Q: What does DFT (PBEsol) give for Nb at the Σ3 (112)[11̄0] symmetric tilt grain boundary of bcc Mo (0.73 nm² per solute atom) (remark: only its sign in r2SCAN was checked against measurements)?
A: The solute-induced change in the work of separation per solute atom in the Rice-Wang model, lowest-energy site on either fracture surface (negative = embrittling) is -0.18 eV.